[r2SCAN] sodium calcium neptunium oxide Na2Ca2NpO6 in No. 12: formation energy = -2.86 eV per atom
[r2SCAN] Gd-Ag compound Gd2Ag in No. 139: magnetisation = 2.28 T, spin polarisation at Fermi level = -12 %